1. amorphous Si$_3$N$_4$ surface with 4.3 NH$_2$ and 4.3 NH groups per nm², as against an amorphous SiO$_2$ surface with 4.1 OH groups per nm², initial uptake of bis(cyclopentadienyl)dihydridomolybdenum with no inhibitor, precursor gas at 10 Pa: transition-state theory on optB88-vdW//r²SCAN+rVV10 (no better than guessing on published processes) (remark: r2SCAN+rVV10 missed its lab check on sticking probabilities; first steps on ideal surfaces, not a film's selectivity; one patch of a glass that a learned potential made; the slab has a lower form; this approach missed its lab check on selectivity; uptake on SiO2 may be too high) log10 of the ratio of the uptake rate on Si$_3$N$_4$ to that on SiO$_2$ at 350 °C -11.0